Calculated properties

formula & symmetry & functional & total magnetic moment per atom [μB per atom] \\
\hline
tetragonal Hf$_{6}$IrCo & I4/mmm & BEEF-vdW & 0.12 \\